When N on O's site next to interstitial H in rhombohedral LaAlO3 [R-3c] (in its lowest form at each charge) is calculated with DD-r2SCAN (remark: rough, as the host's stress is far from linear; the pair may not be bound; not checked against measurements), the pressure coefficient of ε(0/-2) − EV is 14 meV/GPa and the pressure coefficient of EC − ε(0/-2) is -23 meV/GPa.
When Na on Cd's site next to a vacancy of Cd in zinc-blende CdTe [F-43m] (in its lowest form at each charge) is calculated with DFT-HSE06 (remark: the pair may not be bound; an unsure charge correction; not checked against measurements), the pressure coefficient of ε(-1/-3) − EV is -8 meV/GPa and the pressure coefficient of EC − ε(-1/-3) is 94 meV/GPa.
We ran DD-r2SCAN on Mg on Si's site next to interstitial K in alpha-quartz SiO2 [P3221] (in its lowest form at each charge) (remark: depends on the cell's size; not checked against measurements) and found that its pressure coefficient of ε(0/-1) − EV is 41 meV/GPa and its pressure coefficient of EC − ε(0/-1) is 88 meV/GPa.
We ran DD-r2SCAN on Hf on La's site next to Sr on La's site in hexagonal La2O3 [P-3m1] (in its lowest form at each charge) (remark: depends on the cell's size; not checked against measurements) and found that its pressure coefficient of ε(-1/-2) − EV is 22 meV/GPa and its pressure coefficient of EC − ε(-1/-2) is -19 meV/GPa.